Simulation summary

hexagonal cobalt (space group P63/mmc, no. 194), (2-1-10) facet, unreconstructed stepped surface, (10-10) terraces with closely spaced top two planes, PBEsol minimum-energy edge termination with 7-fold coordinated Co as its least coordinated atom
functional: LDA on rescaled PBEsol geometries
remark: not checked against measurements
work function: 4.80 eV
observed: Co (phase not stated): work function = 5 eV (typical literature value)